Calculated properties

CaO2H2(0001) (P-3m1)/BaBiO3(20-1) (C2/m) stack
functional: r2SCAN+rVV10 with HSE06 band edges
valence offset (film less substrate): -3.04 eV
conduction offset (film less substrate): 2.52 eV

BaNiO3(10-10) (P6_3/mmc)/SrMg2Sb2(0001) (P-3m1) stack
functional: r2SCAN+rVV10 with HSE06 band edges
valence offset (film less substrate): -2.63 eV
conduction offset (film less substrate): -0.72 eV